Compound, Space group, Theory, Result
IrRh₄Sn₃Sr₂, "P-4m2, #115", r²SCAN, atomic volume 21.3 Å3/atom
Mg₃MnSe₄, "P-43m, #215", r2SCAN+rVV10 shifted to the HSE06 gap, "E_onset (direct absorption, α = 10/μm) 3.99 eV; optical absorption coefficient for vertical transitions at a wavelength of 589 nm 0.00 per μm; photovoltaic efficiency limit of a 0.5 μm film from direct optical transitions 1.8 %"
Ba6Pd2S, P21/c, r²SCAN, Ba 5d contribution to N(E_F) in states per eV per Ba atom 0.77; Pd 4d contribution to N(E_F) in states per eV per Pd atom 0.058; S 3p contribution to N(E_F) in states per eV per S atom 0.10
MoRu₃, "P6₃/mmc, #194", r²SCAN, atomic volume 14.0 Å3/atom